DFT results

* α-cristobalite SiO2(101) slab with single (Q3) silanols at a coverage of 4.9 nm⁻², Cl atom (in Cl3H2HfO3Sn; bonded to Hf; accepting an H bond from O; one of 3 alike) of the adsorbed product of the step Sn-O-H* + HfCl4 → Sn-O-HfCl3* + HCl (earlier: SnCl4 binds at O-H and loses Cl as HCl, then H2O replaces the grafted group's Cl with OH, releasing HCl (three times)), surface coverage 0.61 nm⁻²: PBEsol ΔSCF on r2SCAN+rVV10 geometries (remark: its lab check passed, but had no case like this; the product may have lower forms) core-level Cl 2p3/2 binding energy (from the vacuum level of the adsorbate-free surface, calibrated to one measured line) 204.85 eV
* pristine Ru(0001), Cl atom (bonded to Ti, and to Ru of the surface; one of 2 alike) of intact adsorbed TiCl4, surface coverage 0.99 nm⁻²: PBEsol ΔSCF on r2SCAN+rVV10 geometries (remark: its lab check passed, but had no case like this) core-level Cl 2p3/2 binding energy (from the Fermi level, calibrated to one measured line) 198.54 eV